DFT results

Compound  Symmetry  Case  Theory  Result  lab value
GeNb₃Te₆  Pnma, orthorhombic  -  r2SCAN+D4  ρ 6.88 g/cm3; E_hull (compound itself excluded from the hull) -1 meV atom⁻¹; density of states at the Fermi level 0.32 per eV per atom  -
LuHf20Ag3Sn12  P-31m  no spin  DFT (r2SCAN)  ρ 11.97 g/cm3; atomization energy per atom 5.33 eV/atom; density of states at the Fermi level 0.689 per eV per atom  -
TaTiCaNaO₆  Pc, monoclinic  -  DFT (r2SCAN)  ρ 5.64 g/cm3; E_hull (compound itself excluded from the hull) 12 meV atom⁻¹; atomization energy per atom 6.45 eV/atom  -
Sc₃Se₃S  I4₁32, cubic  -  DFT (r2SCAN)  ρ 4.35 g/cm3; E_hull (compound itself excluded from the hull) 28 meV atom⁻¹; atomization energy per atom 5.23 eV/atom; density of states at the Fermi level 0.42 per eV per atom  -
rhodium tin antimonide (Rh₄SnSb₃)  Pm, monoclinic  -  r2SCAN+rVV10  ρ 10.16 g/cm3; E_hull (compound itself excluded from the hull) -10 meV atom⁻¹; atomization energy per atom 4.96 eV/atom; density of states at the Fermi level 0.39 per eV per atom  -
lanthanum aluminum chloride (La₃AlCl₃)  Pm3̄m, cubic  -  r2SCAN+rVV10  ρ 4.27 g/cm3; E_hull (compound itself excluded from the hull) 27 meV atom⁻¹; atomization energy per atom 4.70 eV/atom; density of states at the Fermi level 0.22 per eV per atom  -
holmium bismuth selenide (HoBiSe₃)  R3m, rhombohedral  -  r2SCAN+rVV10  ρ 7.18 g/cm3; E_hull (compound itself excluded from the hull) 35 meV atom⁻¹  -
ScAlCO  R-3m  -  r2SCAN+rVV10  ρ 3.60 g/cm3; E_hull (compound itself excluded from the hull) 14 meV atom⁻¹; atomization energy per atom 6.57 eV/atom  -
cesium thorium telluride (Cs₂Th₃Te₆)  C2/m, monoclinic  -  DFT (PBEsol)  ρ 6.26 g/cm3; E_hull (compound itself excluded from the hull) 62 meV atom⁻¹; density of states at the Fermi level 0.62 per eV per atom  -
cesium gallium sulfide (CsGaS₃)  P2₁/c, monoclinic  -  r2SCAN+rVV10  ρ 3.51 g/cm3; E_hull (compound itself excluded from the hull) 13 meV atom⁻¹; atomization energy per atom 3.62 eV/atom  -
RuSi₁₅N₃₂  R3̄, rhombohedral  -  DFT (r2SCAN)  ρ 4.51 g/cm3; E_hull (compound itself excluded from the hull) 421 meV atom⁻¹; atomization energy per atom 5.30 eV/atom  -
Ca2Mn2As2O  C2/m  -  DFT (r2SCAN)  ρ 4.48 g/cm3; E_hull (compound itself excluded from the hull) 137 meV atom⁻¹; atomization energy per atom 4.18 eV/atom  -
Fe₂ZrSiC  Cmcm, orthorhombic  -  DFT (r2SCAN)  ρ 6.44 g/cm3; E_hull (compound itself excluded from the hull) 99 meV atom⁻¹; atomization energy per atom 5.90 eV/atom; density of states at the Fermi level 0.36 per eV per atom  -
iron cobalt silicide (Fe₆CoSi)  R3̄m, rhombohedral  -  DFT (r2SCAN)  ρ 7.64 g/cm3; E_hull (compound itself excluded from the hull) 22 meV atom⁻¹; atomization energy per atom 4.83 eV/atom; density of states at the Fermi level 0.48 per eV per atom  -
Ti₂WGa intermetallic  P4/mmm, tetragonal  -  DFT (r2SCAN)  ρ 9.18 g/cm3; E_hull (compound itself excluded from the hull) 21 meV atom⁻¹; atomization energy per atom 5.39 eV/atom; density of states at the Fermi level 0.52 per eV per atom  -
lanthanum plutonium oxide (La₂PuO₆)  Immm, orthorhombic  -  DFT (r2SCAN)  ρ 8.06 g/cm3; E_hull (compound itself excluded from the hull) 55 meV atom⁻¹; atomization energy per atom 6.44 eV/atom  -
hcp Sc  P6₃/mmc, hexagonal  -  DFT (r2SCAN)  ρ 2.99 g/cm3; E_hull (compound itself excluded from the hull) 0 meV atom⁻¹; atomization energy per atom 4.03 eV/atom; density of states at the Fermi level 0.84 per eV per atom  density 2.989 g/cm³ (hexagonal close packed, 298 K), cohesive energy 90.3 kcal/mol (298 K)
TaW₃ intermetallic  Fm3̄m, cubic  -  r2SCAN+rVV10  ρ 18.79 g/cm3; E_hull (compound itself excluded from the hull) 6 meV atom⁻¹; atomization energy per atom 8.47 eV/atom; density of states at the Fermi level 0.40 per eV per atom  -
lanthanum nickel osmium oxide (La₂NiOsO₆)  R3̄, rhombohedral  -  DFT (r2SCAN)  ρ 8.43 g/cm3; E_hull (compound itself excluded from the hull) 57 meV atom⁻¹; atomization energy per atom 6.22 eV/atom  -
LiTi4O8  Cm  -  DFT (r2SCAN)  ρ 3.68 g/cm3; E_hull (compound itself excluded from the hull) 29 meV atom⁻¹; atomization energy per atom 6.49 eV/atom; density of states at the Fermi level 0.27 per eV per atom  -
ScPt₂ intermetallic  I4₁/amd, tetragonal  -  DFT (r2SCAN)  ρ 14.77 g/cm3; E_hull (compound itself excluded from the hull) -27 meV atom⁻¹; atomization energy per atom 6.35 eV/atom; density of states at the Fermi level 0.35 per eV per atom  -
CaMn23F48  P1  -  r2SCAN+U  ρ 3.93 g/cm3; E_hull (compound itself excluded from the hull) 4 meV atom⁻¹  -
barium thulium hafnium oxide (Ba₁₅TmHf₁₆O₄₈)  Cm, monoclinic  -  r2SCAN0  ρ 8.46 g/cm3; E_hull (compound itself excluded from the hull) 41 meV atom⁻¹  -
Y2AsS  R-3m  -  DFT (r2SCAN)  ρ 5.16 g/cm3; E_hull (compound itself excluded from the hull) 2 meV atom⁻¹; atomization energy per atom 5.59 eV/atom; density of states at the Fermi level 0.30 per eV per atom  -